NbRh2Al (P4/mmm) by r2SCAN -> density of states N(E) averaged over approximately E_F ± 0.2 eV 0.513 states/eV per atom, mean magnitude of the group velocity on the Fermi surface 6.019 10⁵ m/s
tetragonal B2Co2Hf (I4/mmm), (100) surface, 3.4 Å thick by mBEEF -> density of states N(E) averaged over approximately E_F ± 0.2 eV 1.082 states/eV per atom
Sr3PdSn3Bi2 (P-62m), (10-10) surface, 14.1 Å film by HSE06 -> density of states N(E) averaged over approximately E_F ± 0.2 eV 0.238 states/eV per atom
monoclinic Hf2N6YZr3 (C2/m), (100) surface, 20.6 Å thick by r2SCAN -> density of states N(E) averaged over approximately E_F ± 0.2 eV 0.298 states/eV per atom
Mg5La2Y (I4/mmm) by r2SCAN -> density of states N(E) averaged over approximately E_F ± 0.2 eV 0.824 states/eV per atom
PtAu4 (I4/m) by BEEF-vdW -> density of states N(E) averaged over approximately E_F ± 0.2 eV 0.322 states/eV per atom
tetragonal CaMnRuSi2 (I-4m2), (100) surface, 6.0 Å thick by HSE06 -> density of states N(E) averaged over approximately E_F ± 0.2 eV 0.413 states/eV per atom, largest atomic spin magnetic moment 4.016 Bohr magnetons
tetragonal CoGeMg (P4/nmm), (100) surface, 17.3 Å thick by HSE06 -> density of states N(E) averaged over approximately E_F ± 0.2 eV 0.417 states/eV per atom
trigonal ordered Hf0.75Ti0.25P (P3m1), (11-20) surface, 3.6 Å thick by r2SCAN -> density of states N(E) averaged over approximately E_F ± 0.2 eV 0.428 states/eV per atom
trigonal F6LiSrZn (P312), (11-20) surface, 10.3 Å thick by PBEsol -> density of states N(E) averaged over approximately E_F ± 0.2 eV 0.953 states/eV per atom
ScPtGe (Pnma), (001) surface, 11.1 Å film by HSE06 (remark: doubtful) -> density of states N(E) averaged over approximately E_F ± 0.2 eV 0.376 states/eV per atom
MoSi2-type AlAu2 (I4/mmm), (100) surface, 8.3 Å thick by LDA -> density of states N(E) averaged over approximately E_F ± 0.2 eV 0.314 states/eV per atom
orthorhombic InNi5 (Cmmm), (100) surface, 7.3 Å thick by r2SCAN -> density of states N(E) averaged over approximately E_F ± 0.2 eV 1.013 states/eV per atom, electron spin polarization in an energy window around E_F -60.88 %, largest atomic spin magnetic moment 0.803 Bohr magnetons
hexagonal P2PdW (P63/mmc), (10-10) surface, 11.8 Å thick by PBEsol -> density of states N(E) averaged over approximately E_F ± 0.2 eV 0.421 states/eV per atom
tetragonal Hf2Nb2Zn (I4/mmm), (110) surface, 9.4 Å thick by PBEsol -> density of states N(E) averaged over approximately E_F ± 0.2 eV 0.973 states/eV per atom
rhombohedral NiSi2Sr (R-3m) by PBEsol -> density of states N(E) averaged over approximately E_F ± 0.2 eV 0.323 states/eV per atom, mean magnitude of the group velocity on the Fermi surface 6.305 10⁵ m/s, VRH shear modulus G 51.78 GPa, VRH Young's modulus 129.6 GPa, elastic stiffness c11 197.9 GPa, elastic stiffness c12 71.35 GPa
rhombohedral Ag4AlCu3 (R3m), (11-20) surface, 7.0 Å thick by r2SCAN+SOC -> density of states N(E) averaged over approximately E_F ± 0.2 eV 0.264 states/eV per atom
monoclinic Co2Pt (C2/m), (100) surface, 15.4 Å thick by PBEsol -> density of states N(E) averaged over approximately E_F ± 0.2 eV 1.160 states/eV per atom, electron spin polarization in an energy window around E_F -67.43 %, largest atomic spin magnetic moment 2.004 Bohr magnetons
ScZrRh2 (Fm-3m), (110) surface, 11.4 Å film by HSEsol -> density of states N(E) averaged over approximately E_F ± 0.2 eV 0.382 states/eV per atom
Au4Ag3In2 (C2/m), (100) surface, 8.8 Å film by HSE06 (remark: doubtful) -> density of states N(E) averaged over approximately E_F ± 0.2 eV 0.259 states/eV per atom
tetragonal Ge2Nb3 (P4/mbm), (100) surface, 10.2 Å thick by r2SCAN -> density of states N(E) averaged over approximately E_F ± 0.2 eV 0.591 states/eV per atom
MgSc4Al5 (P4/mmm) by HSE12s -> density of states N(E) averaged over approximately E_F ± 0.2 eV 0.444 states/eV per atom
monoclinic BCaIr (C2/m), (100) surface, 10.5 Å thick by PBEsol -> density of states N(E) averaged over approximately E_F ± 0.2 eV 0.328 states/eV per atom
MoReS4 (Pc), sheet, 2 layers by WC -> density of states N(E) averaged over approximately E_F ± 0.2 eV 0.579 states/eV per atom